DFT results

cesium scandium manganese bromide CsScMnBr6 in P312, #149, (11-20) slab, slab thickness = 13.6 Å by optB88-vdW => VBM depth below vacuum 5.97 eV
Ti2Ni3 in Cmcm by BEEF-vdW => density of states within about 0.2 eV of the Fermi energy 0.759 states/eV per atom
V6IrGa in Pm-3, neutral V-on-Ir antisite, 32-atom cell by LDA => density of states within about 0.4 eV of the Fermi energy 0.984 states/eV per atom
Ru-Rh compound RuRh3 in P4/mmm, #123 by GGA-PBEsol => atomic volume 13.5 A^3/atom
MnZn2N3 in Cmc21 by GGA-PBEsol (remark: not the ground state) => atomic volume 11.0 A^3/atom
Zr2O in P-3m1 by r²SCAN+rVV10 => ΔH_f -1.97 eV atom⁻¹
rubidium manganese vanadium chloride RbMnVCl6 in P312, #149, (11-20) slab, slab thickness = 9.5 Å by r²SCAN (remark: doubtful: the cells may differ in a second way, such as a distortion that only some of them made, so their differences needn't come from the stated change) => calculated band gap 0.48 eV
iridium sulfide Ir3S8 in R-3, #148 by optB88-vdW => density of states within about 0.4 eV of the Fermi energy 0.269 states/eV per atom
tin zinc oxide Sn2ZnO3 in Pmn2_1, #31, two-dimensional crystal, 1L by r²SCAN => VBM depth below vacuum 5.49 eV
CsAuI4O12 in C2, #5, neutral point defect Vac_{O} (site 4 of 6), 36-site supercell, all Δμ = 0 relative to the elemental phases by GGA-PBEsol => E_form 1.48 eV
Al2Ti2GeO9 in C2/m, #12 by SevenNet-l3i5 (machine-learned potential) => G_Hill 59.65 GPa, E_Hill 153.4 GPa, Poisson's ratio (Voigt–Reuss–Hill average) 0.286
Ca2Ga2O5 in Ima2, P substituting for O (6-fold site), 1 in 20 by r²SCAN => energy of substitution 7.17 eV
lithium barium arsenide Li4BaAs2 in R-3m, #166, (10-11) slab, slab thickness = 11.4 Å by mBEEF => VBM depth below vacuum 3.34 eV
Ti-Pd compound Ti2Pd3 in Cmcm, #63 by HSE (remark: doubtful: it includes the strain energy of another functional's geometry) => ΔH_f -0.73 eV atom⁻¹
Sr-Ag-Zn compound SrAg6Zn6 in C2/m, #12, neutral point defect Ag_{i}, cell size N_atoms = 26 by GAM => density of states within about 0.4 eV of the Fermi energy 0.309 states/eV per atom
PbSi5Ge6 in P3m1, #156, neutral point defect Pb_{Si} (site 4 of 5), cell size N_atoms = 36 by r²SCAN => density of states within about 0.4 eV of the Fermi energy 0.145 states/eV per atom
Co3PtCu3 in R3m, (11-20) surface, 3.8 Å film by vdW-DF2 => density of states within about 0.2 eV of the Fermi energy 1.059 states/eV per atom, spin polarisation in the vicinity of the Fermi level -60.04 %, maximum spin magnetic moment on a single atom 1.883 μ_B
ordered Ir2RhCoAl3.5Ga0.5 in Cm, #8, middle pair by HSE (remark: doubtful: it includes the strain energy of another functional's geometry) => pair interaction energy E_int (negative values indicate attraction) 0.001 eV
ordered AgAlS0.5Se1.5 in C2, #5 by HSEsol => median ħω of optical transitions 6.593 eV
barium tin titanium oxide BaSnTi2O6 in P4mm, #99, point defect Cl_{O} (site 4 of 4), 1-in-24 replacement by GGA-PBEsol (remark: doubtful: the moment doesn't fit the electron count, so bands are partly filled on this k-mesh) => total magnetic moment per cell 0.556 μ_B, maximum spin magnetic moment on a single atom 0.128 μ_B
TiNiP in Pnma, (001) surface, 6.9 Å film by GGA-PBEsol => density of states within about 0.2 eV of the Fermi energy 0.853 states/eV per atom, spin polarisation in the vicinity of the Fermi level 8.53 %, maximum spin magnetic moment on a single atom 0.455 μ_B
Na2ZnGe2Se6 in Fmmm, #69 by HSE12 => calculated largest E_g near the Fermi energy 2.753 eV, calculated HOMO-LUMO gap 2.753 eV; vs measured: Na2ZnGe2Se6 (tetragonal): band gap 2.36 eV
ordered Zr1.5Ti0.5CoNiGe2 in Pm, #6 by r²SCAN => ΔH_f -0.70 eV atom⁻¹
ordered SrPtSb1.5As0.5 in Amm2, #38 by GGA-PBEsol => ΔH_f -0.78 eV atom⁻¹
Ta-Au compound TaAu5 in P4/mmm, #123, neutral point defect Vac_{Au} (site 2 of 3), Au-rich limit, 24-atom supercell by r²SCAN+SOC (remark: doubtful: it includes the strain energy of another functional's geometry) => E_form 0.71 eV
Ca2Pt4ZnSi3 in P-4m2, Ga substituting for Pt (site 2 of 3), 1 in 16 by r²SCAN => density of states within about 0.4 eV of the Fermi energy 0.429 states/eV per atom
Zr-Ni-Al compound Zr2NiAl8 in P4/mmm, #123, point defect Co_{Ni}, 1-in-4 replacement by r²SCAN => density of states within about 0.4 eV of the Fermi energy 0.348 states/eV per atom
In7P2Sb5 in Cm, #8, neutral point defect In_{Sb} (site 4 of 5), 42-site supercell, all Δμ = 0 relative to the elemental phases by r²SCAN => E_form 1.51 eV
Hf2ZrS3Se3 in P31m, #157, two-dimensional crystal, 1L by HSE06+D3 => calculated smallest direct gap 2.307 eV, hole effective mass (harmonic mean over directions) 0.219 m_e
palladium gold antimonide Pd12Au3Sb in P4/mmm, #123, point defect Pt_{Au} (site 1 of 2), 1-in-6 replacement by r²SCAN+SOC => density of states within about 0.4 eV of the Fermi energy 1.069 states/eV per atom
W-Pt-Pd compound W2PtPd3, thin (110)-oriented layer, slab thickness of about 9 Å, indexed in the ordered cell, Pd atoms nearest the surface replaced with Ag by GGA-PBEsol => average nearest-neighbor distance 2.621 Å, height difference Δz between the highest and lowest atoms 7.373 Å, substituent–host NN distance in the slab 2.699 Å
SbP in R3m, #160, two-dimensional crystal, 1L by HISS (remark: doubtful) => E_vac − E_CBM 3.28 eV